{"compound": "(100) Pd2Au3In8 surface", "space_group": "Cmmm", "system": "t_film = 9.2 Å", "method": "DFT (LDA)", "WF [eV]": 4.2}
{"compound": "(100) Ta4Co5 surface", "space_group": "I4/mmm", "system": "t_film = 4.0 Å", "method": "MVS", "density of states within about 0.2 eV of the Fermi energy [states/eV per atom]": 1.082, "electron spin polarization in an energy window around E_F [%]": -33.03, "largest single-site spin moment (m_max) [μB]": 1.802}
{"compound": "CuCo2As2O8", "space_group": "P-1", "method": "DFT (PBEsol)", "Debye temperature Θ_D from the average sound velocity [K]": 384.8}
{"compound": "PdNiF6", "space_group": "R-3", "system": "Cu substituting for Ni, 1 in 4", "method": "DFT (LDA)", "remark": "doubtful: it includes the strain energy of another functional's geometry", "substitution energy E_sub [eV]": 1.0}
{"compound": "(10-10) β-sodium azide surface", "system": "t_film = 10.5 Å", "method": "DFT (PBEsol)", "γ_surf [J m⁻²]": 0.4}
{"compound": "(11-20) CaPtAs surface", "space_group": "P-6m2", "system": "t_film = 4.2 Å", "method": "DFT (r2SCAN)", "mean NN distance [Å]": 2.556, "distance between the top and bottom atomic planes of the slab [Å]": 3.088, "shortest interatomic distance [Å]": 2.394}
{"compound": "güggenite (MgCu2O3)", "method": "DFT (r2SCAN)", "heat of formation [eV atom⁻¹]": -1.4}
{"compound": "BaPd2Au4", "space_group": "I4/mmm", "system": "neutral gold monovacancy, periodic cell with 28 atoms", "method": "DFT (r2SCAN)", "mean radial displacement of the defect's first coordination shell (positive outward) [Å]": -0.021, "max. displacement of host atoms [Å]": 0.500}
{"compound": "ordered InSb0.25P0.75", "space_group": "P-43m", "method": "MACE-MPA-0 (machine-learned potential)", "Voigt–Reuss–Hill shear modulus [GPa]": 23.23, "E_Hill [GPa]": 61.57, "maximum phonon frequency at Γ (simulation cell) [cm⁻¹]": 291.4, "ΔH_mix relative to InP (F-43m) and InSb (F-43m) [meV per atom]": 36.19, "VRH Poisson's ratio": 0.325, "H_V (empirical estimate) [GPa]": 3.508}
{"compound": "Nb3ReSe8", "space_group": "Cm", "system": "sheet, 1 layer", "method": "r2SCAN+D3(BJ)", "largest single-site spin moment (m_max) [μB]": 0.652}
{"compound": "Sr4Al2Ge2AsP", "space_group": "Pm", "method": "DFT (PBEsol)", "Voigt–Reuss–Hill shear modulus [GPa]": 20.05, "E_Hill [GPa]": 50.28, "maximum phonon frequency at Γ (simulation cell) [cm⁻¹]": 456.0, "ΔH_mix relative to Sr2AlGeP (P21/m) and Sr2AlGeAs (P21/m) [meV per atom]": 0.538, "VRH Poisson's ratio": 0.254, "longitudinal wave speed c_L in a polycrystal [km/s]": 3.969}
{"compound": "Yb4As3", "space_group": "I-43d", "system": "neutral Xe interstitial, 28-atom cell", "method": "DFT (r2SCAN)", "density of states within about 0.4 eV of the Fermi energy [states/eV per atom]": 0.350}